Simulation summary

Crystal & Symmetry & Functional & Calculated smallest direct gap [eV] \\
\hline
cubic CsPbBr3 & Pm-3m & HSE06@PBE & 2.385 \\